First-principles data

the gas-phase DEA channel VCl3(NiPr2) + e⁻ → VCl3 + NiPr2⁻ was studied in B2GP-PLYP-D3(BJ)//ωB97X-D3(BJ) (remark: not checked against measurements; spin-contaminated), where its thermochemical threshold E_th(0 K) equals 1.64 eV.

Within CCSD(T)//ωB97X-D3(BJ), the gas-phase dissociative ionization e⁻ + ZnHPh → ZnH⁺ + Ph + 2 e⁻ (remark: not checked against measurements) is found to have a thermochemical threshold E_th(0 K) of 11.57 eV.

the gas-phase dissociative electron attachment e⁻ + SnMe3(NHMe) → SnMe2(NHMe)⁻ + CH3 was studied in CCSD(T)//ωB97X-D3(BJ) (remark: not checked against measurements), where its thermochemical threshold E_th(0 K) equals 1.16 eV.

the gas-phase dissociative electron attachment e⁻ + AsMe2(NiPr2) → AsMe(NiPr2) + CH3⁻ was studied in PBE0-D3(BJ)//ωB97X-D3(BJ) (remark: not checked against measurements), where its thermochemical threshold E_th(0 K) equals 2.63 eV.

the gas-phase dissociative electron attachment e⁻ + TiCl3(dmp) → TiCl3⁻ + dmp (dmp: 3-dimethylaminopropyl) was studied in PBE0-D3(BJ)//ωB97X-D3(BJ) (remark: not checked against measurements), where its thermochemical threshold E_th(0 K) equals 0.63 eV.

Within r2SCAN-D4//ωB97X-D3(BJ), the gas-phase dissociative ionization e⁻ + W(CO)5(PMe3) → W(CO)4(PMe3)⁺ + CO + 2 e⁻ (remark: not checked against measurements) is found to have a thermochemical threshold E_th(0 K) of 9.56 eV.

the gas-phase dissociative ionization e⁻ + Mn(NH2)(CO)3 → Mn(CO)3 + NH2⁺ + 2 e⁻ was studied in CCSD(T)//ωB97X-D3(BJ) (remark: not checked against measurements; some of this molecule's thresholds have a large triples correction; spin-contaminated), where its thermochemical threshold E_th(0 K) equals 14.95 eV.

the gas-phase dissociative electron attachment e⁻ + Hf(SiH3)(NMe2)3 → Hf(NMe2)3⁻ + SiH3 was studied in r2SCAN-D4//ωB97X-D3(BJ) (remark: not checked against measurements), where its thermochemical threshold E_th(0 K) equals 2.86 eV.

Within PBE0-D3(BJ)//ωB97X-D3(BJ), the gas-phase dissociative ionization e⁻ + TiH(vinyl)3 → TiH(vinyl)2 + C2H3⁺ + 2 e⁻ (remark: not checked against measurements) is found to have a thermochemical threshold E_th(0 K) of 11.43 eV.

the gas-phase dissociative electron attachment e⁻ + InCl3(NHMe2) → InCl2(NHMe2) + Cl⁻ was studied in CCSD(T)//ωB97X-D3(BJ) (remark: not checked against measurements), where its thermochemical threshold E_th(0 K) equals 0.56 eV.

Within PBE0-D3(BJ)//ωB97X-D3(BJ), the gas-phase dissociative electron attachment e⁻ + Pd(OH)(hfac) → Pd(OH)⁻ + hfac (hfac: hexafluoroacetylacetonato) (remark: not checked against measurements) is found to have a thermochemical threshold E_th(0 K) of 1.78 eV.

the gas-phase dissociative ionization e⁻ + Sc(NMe2)3 → Sc(NMe2)2⁺ + NMe2 + 2 e⁻ was studied in B2GP-PLYP-D3(BJ)//ωB97X-D3(BJ) (remark: not checked against measurements), where its thermochemical threshold E_th(0 K) equals 9.09 eV.

Within CCSD(T)//ωB97X-D3(BJ), the gas-phase dissociative ionization e⁻ + GeMe2(iPr) → GeMe2 + iPr⁺ + 2 e⁻ (remark: not checked against measurements; a structure keeps a stray imaginary mode) is found to have a thermochemical threshold E_th(0 K) of 9.24 eV.

the gas-phase dissociative electron attachment e⁻ + TiCl3(dmae) → TiCl2(dmae)⁻ + Cl (dmae: 2-dimethylaminoethoxo) was studied in PBE0-D3(BJ)//ωB97X-D3(BJ) (remark: not checked against measurements), where its thermochemical threshold E_th(0 K) equals 2.73 eV.

Within ωB97M-V//ωB97X-D3(BJ), the gas-phase dissociative ionization e⁻ + Y(NH2)(NMe2)2 → Y(NH2)(NMe2)⁺ + NMe2 + 2 e⁻ (remark: not checked against measurements) is found to have a thermochemical threshold E_th(0 K) of 8.85 eV.

Within ωB97M-V//ωB97X-D3(BJ), the gas-phase dissociative ionization e⁻ + Co(CO)2(NO)(PMe3) → Co(CO)2(NO) + PMe3⁺ + 2 e⁻ (remark: not checked against measurements; spin-contaminated) is found to have a thermochemical threshold E_th(0 K) of 9.37 eV.

the gas-phase dissociative electron attachment e⁻ + Hf(GeH3)(NMe2)3 → Hf(NMe2)3 + GeH3⁻ was studied in PBE0-D3(BJ)//ωB97X-D3(BJ) (remark: not checked against measurements), where its thermochemical threshold E_th(0 K) equals 1.54 eV.

Within ωB97M-V//ωB97X-D3(BJ), the gas-phase dissociative ionization e⁻ + ZrCl(NMe2)2 → ZrCl(NMe2) + NMe2⁺ (rearranged) + 2 e⁻ (remark: not checked against measurements; a ground state's spin is unsure) is found to have a thermochemical threshold E_th(0 K) of 9.79 eV.

Within B2GP-PLYP-D3(BJ)//ωB97X-D3(BJ), the gas-phase dissociative electron attachment e⁻ + La(NH2)(NMe2)2 → La(NH2)(NMe2) + NMe2⁻ (remark: not checked against measurements) is found to have a thermochemical threshold E_th(0 K) of 3.04 eV.

the gas-phase dissociative ionization e⁻ + Sn(tBu)(NMe2)3 → Sn(tBu)(NMe2)2 + NMe2⁺ (rearranged) + 2 e⁻ was studied in B2GP-PLYP-D3(BJ)//ωB97X-D3(BJ) (remark: not checked against measurements), where its thermochemical threshold E_th(0 K) equals 8.22 eV.

Within CCSD(T)//ωB97X-D3(BJ), the gas-phase dissociative electron attachment e⁻ + Te(NHMe)(NEtMe) → Te(NEtMe)⁻ + NHMe (remark: not checked against measurements) is found to have a thermochemical threshold E_th(0 K) of 0.35 eV.

the gas-phase dissociative electron attachment e⁻ + SeCl(NHtBu) → Se(NHtBu)⁻ + Cl was studied in ωB97M-V//ωB97X-D3(BJ) (remark: not checked against measurements), where its thermochemical threshold E_th(0 K) equals 1.18 eV.

the gas-phase dissociative ionization e⁻ + Si(SiMe3)Cl3 → Si(SiMe3)Cl2⁺ + Cl + 2 e⁻ was studied in CCSD(T)//ωB97X-D3(BJ) (remark: not checked against measurements), where its thermochemical threshold E_th(0 K) equals 11.38 eV.

Within B2GP-PLYP-D3(BJ)//ωB97X-D3(BJ), the gas-phase dissociative ionization e⁻ + Ti(NH2)2(NMe2) → Ti(NH2)2 + NMe2⁺ (rearranged) + 2 e⁻ (remark: not checked against measurements) is found to have a thermochemical threshold E_th(0 K) of 9.40 eV.

Within PBE0-D3(BJ)//ωB97X-D3(BJ), the gas-phase dissociative ionization e⁻ + Bi(NMe2)2 → Bi(NMe2) + NMe2⁺ (rearranged) + 2 e⁻ (remark: not checked against measurements; a ground state's spin is unsure) is found to have a thermochemical threshold E_th(0 K) of 7.26 eV.

Within PBE0-D3(BJ)//ωB97X-D3(BJ), the gas-phase dissociative ionization e⁻ + NbF5(NHMe2) → NbF4(NHMe2) + F⁺ + 2 e⁻ (remark: not checked against measurements) is found to have a thermochemical threshold E_th(0 K) of 22.73 eV.

Within ωB97M-V//ωB97X-D3(BJ), the gas-phase dissociative electron attachment e⁻ + PdCl2(cod) → PdCl2⁻ + cod (cod: 1,5-cyclooctadiene) (remark: not checked against measurements; far from the other functionals) is found to have a thermochemical threshold E_th(0 K) of -1.58 eV.

the gas-phase ion-pair formation e⁻ + TeCl(NMe2) → TeCl⁻ + NMe2⁺ (rearranged) + e⁻ was studied in r2SCAN-D4//ωB97X-D3(BJ) (remark: not checked against measurements), where its thermochemical threshold E_th(0 K) equals 5.54 eV.

Within r2SCAN-D4//ωB97X-D3(BJ), the gas-phase dissociative ionization e⁻ + Sn(iPr)(NMe2)2 → Sn(iPr)(NMe2) + NMe2⁺ (rearranged) + 2 e⁻ (remark: not checked against measurements) is found to have a thermochemical threshold E_th(0 K) of 7.10 eV.

Within r2SCAN-D4//ωB97X-D3(BJ), the gas-phase dissociative electron attachment e⁻ + MnCp(CO)(OH2) → Mn(CO)(OH2) + Cp⁻ (remark: not checked against measurements; a ground state's spin is unsure) is found to have a thermochemical threshold E_th(0 K) of 1.73 eV.

Within r2SCAN-D4//ωB97X-D3(BJ), the gas-phase ion-pair formation e⁻ + TePh2 → TePh⁻ + Ph⁺ + e⁻ (remark: not checked against measurements) is found to have a thermochemical threshold E_th(0 K) of 8.65 eV.

the gas-phase dissociative electron attachment e⁻ + Sn(OH)(iPr-amd) → Sn(iPr-amd)⁻ + OH (iPr-amd: N,N'-diisopropylacetamidinato) was studied in ωB97M-V//ωB97X-D3(BJ) (remark: not checked against measurements), where its thermochemical threshold E_th(0 K) equals 3.81 eV.